Simulation summary

RPBE//rev-vdW-DF2 predicts that the reaction 13/3 TiSi2(s) + Ti(N(CH3)2)3Cp(g) → 26/3 SiC(s) + 7/3 TiC(s) + 3 TiN(s) + 23/2 H2(g) (remark: this method missed its lab check, putting depositions too far uphill) has a ZPE-uncorrected reaction energy (electronic energies only) of -4.44 eV, a reaction free energy ΔG(T = 200 °C, pi = 1 bar for each gas) of -11.99 eV, a reaction free energy ΔG(T = 300 °C, pi = 1 bar for each gas) of -13.03 eV and a reaction free energy ΔG(T = 400 °C, pi = 1 bar for each gas) of -14.09 eV.
r2SCAN+rVV10//rev-vdW-DF2 gives the reaction RuCp2(g) + 5 N2H4(g) → Ru(s) + 10 HCN(g) + 10 H2(g) (remark: this method missed its lab check, putting depositions too far uphill) a ZPE-uncorrected reaction energy (electronic energies only) of 12.25 eV, a reaction free energy ΔG(T = 200 °C, pi = 1 bar for each gas) of -0.19 eV, a reaction free energy ΔG(T = 300 °C, pi = 1 bar for each gas) of -2.19 eV and a reaction free energy ΔG(T = 400 °C, pi = 1 bar for each gas) of -4.23 eV.
RPBE//rev-vdW-DF2 gives the reaction Ir(EtCp)(chd)(g) + 13 HCOOH(g) → Ir(s) + 26 CO(g) + 43/2 H2(g) (chd: 1,3-cyclohexadiene) (remark: this method missed its lab check, putting depositions too far uphill) a ZPE-uncorrected reaction energy (electronic energies only) of 27.04 eV, a reaction free energy ΔG(T = 200 °C, pi = 1 bar for each gas) of -0.87 eV, a reaction free energy ΔG(T = 300 °C, pi = 1 bar for each gas) of -5.52 eV and a reaction free energy ΔG(T = 400 °C, pi = 1 bar for each gas) of -10.20 eV.
optB88-vdW//rev-vdW-DF2 gives the reaction 9/2 Mo(s) + N2O(g) → 2 Mo2N(s) + 1/2 MoO2(s) (remark: not checked against measurements) a ZPE-uncorrected reaction energy (electronic energies only) of -5.90 eV, a reaction free energy ΔG(T = 200 °C, pi = 1 bar for each gas) of -5.13 eV, a reaction free energy ΔG(T = 300 °C, pi = 1 bar for each gas) of -4.95 eV and a reaction free energy ΔG(T = 400 °C, pi = 1 bar for each gas) of -4.79 eV.
r2SCAN+rVV10//rev-vdW-DF2 predicts that the reaction 103/5 Mo(s) + Mo(PF3)6(g) → 6 Mo3P(s) + 18/5 MoF5(s) (remark: this method missed its lab check, putting depositions too far uphill) has a ZPE-uncorrected reaction energy (electronic energies only) of -4.66 eV, a reaction free energy ΔG(T = 200 °C, pi = 1 bar for each gas) of -3.98 eV, a reaction free energy ΔG(T = 300 °C, pi = 1 bar for each gas) of -3.81 eV and a reaction free energy ΔG(T = 400 °C, pi = 1 bar for each gas) of -3.66 eV.
optB88-vdW//rev-vdW-DF2 gives the reaction Ni(CH2CHCH2)2(g) + Si2H6(g) → NiSi2(s) + 2 CH3CHCH2(g) + 2 H2(g) (remark: this method missed its lab check, putting depositions too far uphill) a ZPE-uncorrected reaction energy (electronic energies only) of -2.91 eV, a reaction free energy ΔG(T = 200 °C, pi = 1 bar for each gas) of -3.98 eV, a reaction free energy ΔG(T = 300 °C, pi = 1 bar for each gas) of -4.21 eV and a reaction free energy ΔG(T = 400 °C, pi = 1 bar for each gas) of -4.45 eV.
optB88-vdW//rev-vdW-DF2 gives the reaction Mo(N(CH3)2)4(g) + 4 SiH3Cl(g) → MoSi2(s) + 4 CH3NCH2(g) + 2 SiCl2(g) + 8 H2(g) (remark: this method missed its lab check, putting depositions too far uphill) a ZPE-uncorrected reaction energy (electronic energies only) of 4.63 eV, a reaction free energy ΔG(T = 200 °C, pi = 1 bar for each gas) of -1.94 eV, a reaction free energy ΔG(T = 300 °C, pi = 1 bar for each gas) of -3.11 eV and a reaction free energy ΔG(T = 400 °C, pi = 1 bar for each gas) of -4.29 eV.
optB88-vdW//rev-vdW-DF2 predicts that the reaction MoO2I2(g) + 1/2 chd(g) → Mo(s) + 1/3 C6H6(g) + CO2(g) + 2 HI(g) (chd: 1,3-cyclohexadiene) (remark: this method missed its lab check, putting depositions too far uphill) has a ZPE-uncorrected reaction energy (electronic energies only) of 1.62 eV, a reaction free energy ΔG(T = 200 °C, pi = 1 bar for each gas) of 0.33 eV, a reaction free energy ΔG(T = 300 °C, pi = 1 bar for each gas) of 0.10 eV and a reaction free energy ΔG(T = 400 °C, pi = 1 bar for each gas) of -0.12 eV.
rev-vdW-DF2 gives the reaction TaI5(g) + 2 SiHCl3(g) + 9/2 H2(g) → TaSi2(s) + 6 HCl(g) + 5 HI(g) (remark: this method missed its lab check, putting depositions too far uphill) a ZPE-uncorrected reaction energy (electronic energies only) of 6.41 eV, a reaction free energy ΔG(T = 200 °C, pi = 1 bar for each gas) of 3.83 eV, a reaction free energy ΔG(T = 300 °C, pi = 1 bar for each gas) of 3.33 eV and a reaction free energy ΔG(T = 400 °C, pi = 1 bar for each gas) of 2.83 eV.
r2SCAN+rVV10//rev-vdW-DF2 gives the reaction 4/3 RuAl(s) + Al(CH3)2Cl(g) → 2/3 Ru2Al3(s) + 1/3 AlCl3(s) + 1/2 C(s) + 3/2 CH4(g) (remark: this method missed its lab check, putting depositions too far uphill) a ZPE-uncorrected reaction energy (electronic energies only) of -1.81 eV, a reaction free energy ΔG(T = 200 °C, pi = 1 bar for each gas) of -1.62 eV, a reaction free energy ΔG(T = 300 °C, pi = 1 bar for each gas) of -1.59 eV and a reaction free energy ΔG(T = 400 °C, pi = 1 bar for each gas) of -1.55 eV.
optB88-vdW//rev-vdW-DF2 predicts that the reaction Rh(C2H4)2(acac)(g) + 18 O3(g) → Rh(s) + 9 CO2(g) + 11/2 H2(g) + 18 O2(g) + 2 H2O(g) (acac: acetylacetonate) (remark: this method missed its lab check, putting depositions too far uphill) has a ZPE-uncorrected reaction energy (electronic energies only) of -60.47 eV, a reaction free energy ΔG(T = 200 °C, pi = 1 bar for each gas) of -71.19 eV, a reaction free energy ΔG(T = 300 °C, pi = 1 bar for each gas) of -73.28 eV and a reaction free energy ΔG(T = 400 °C, pi = 1 bar for each gas) of -75.34 eV.
r2SCAN+rVV10//rev-vdW-DF2 gives the reaction TiCl4(g) + 8 SiH3Cl(g) → TiSi2(s) + 6 SiCl2(g) + 12 H2(g) (remark: this method missed its lab check, putting depositions too far uphill) a ZPE-uncorrected reaction energy (electronic energies only) of 9.85 eV, a reaction free energy ΔG(T = 200 °C, pi = 1 bar for each gas) of 3.96 eV, a reaction free energy ΔG(T = 300 °C, pi = 1 bar for each gas) of 2.88 eV and a reaction free energy ΔG(T = 400 °C, pi = 1 bar for each gas) of 1.78 eV.
RPBE//rev-vdW-DF2 predicts that the reaction Ni(iPr-dad)2(g) + SiHCl3(g) + H2(g) → NiSi(s) + 2 CH3C(CH2)NH2(g) + 2 CH2CNH(g) + 3 C2H4(g) + 3 HCl(g) (iPr-dad: 1,4-diisopropyl-1,4-diazabutadiene) (remark: this method missed its lab check, putting depositions too far uphill) has a ZPE-uncorrected reaction energy (electronic energies only) of 5.13 eV, a reaction free energy ΔG(T = 200 °C, pi = 1 bar for each gas) of -1.29 eV, a reaction free energy ΔG(T = 300 °C, pi = 1 bar for each gas) of -2.51 eV and a reaction free energy ΔG(T = 400 °C, pi = 1 bar for each gas) of -3.72 eV.
optB88-vdW//rev-vdW-DF2 predicts that the reaction AlI3(g) + 1/4 [CuCl]4(g) → Cu(s) + AlClI2(g) + 1/2 I2(g) (remark: this method missed its lab check, putting depositions too far uphill) has a ZPE-uncorrected reaction energy (electronic energies only) of -0.19 eV, a reaction free energy ΔG(T = 200 °C, pi = 1 bar for each gas) of -0.31 eV, a reaction free energy ΔG(T = 300 °C, pi = 1 bar for each gas) of -0.33 eV and a reaction free energy ΔG(T = 400 °C, pi = 1 bar for each gas) of -0.36 eV.
rev-vdW-DF2 gives the reaction WBr5(g) + 9/2 SiH3CH3(g) → WSi2(s) + 5/2 SiBr2(g) + 27/4 H2(g) + 9/2 CH3(g) (remark: this method missed its lab check, putting depositions too far uphill) a ZPE-uncorrected reaction energy (electronic energies only) of 8.98 eV, a reaction free energy ΔG(T = 200 °C, pi = 1 bar for each gas) of 3.07 eV, a reaction free energy ΔG(T = 300 °C, pi = 1 bar for each gas) of 2.02 eV and a reaction free energy ΔG(T = 400 °C, pi = 1 bar for each gas) of 0.95 eV.
rev-vdW-DF2 gives the reaction 3/2 Ru(s) + O3(g) → 3/2 RuO2(s) (remark: not checked against measurements) a ZPE-uncorrected reaction energy (electronic energies only) of -6.59 eV, a reaction free energy ΔG(T = 200 °C, pi = 1 bar for each gas) of -5.51 eV, a reaction free energy ΔG(T = 300 °C, pi = 1 bar for each gas) of -5.30 eV and a reaction free energy ΔG(T = 400 °C, pi = 1 bar for each gas) of -5.09 eV.